DFT results

Calculations on YScTeSe (R3m) with linear response in PBEsol yield a λ_e-ph of 0.37. Calculations on Sn₂AsI₂ (P3̄m1) with linear response in PBEsol yield a λ_e-ph of 0.95. With linear response in r2SCAN, we obtain for CaPt₃As (P4/nmm) a λ_e-ph of 0.93. Calculations on CaRh₂Sn (Fm3̄m) with linear response in PBEsol yield a λ_e-ph of 0.10. With linear response in PBEsol, we obtain for CaRh₆BeSi₃ (P6̄m2) a λ_e-ph of 0.26. Calculations on Rh₂GeAs (Pmn2₁) with linear response in r2SCAN yield a λ_e-ph of 0.23. Calculations on Ti₂Cd (I4/mmm) with linear response in PBEsol yield a λ_e-ph of 0.40. With linear response in PBEsol, we obtain for LaRhSi₂ (Cmcm) a λ_e-ph of 0.63. With linear response in PBEsol, we obtain for BiPtTe (P3m1) a λ_e-ph of 0.58. Calculations on LaRuBN (P4/nmm) with linear response in PBEsol yield a λ_e-ph of 0.66. With linear response in PBEsol, we obtain for Hf₂Nb₅Pt (P4/mmm) a λ_e-ph of 0.81. With linear response in PBEsol, we obtain for LiPdBi (F4̄3m) a λ_e-ph of 0.55.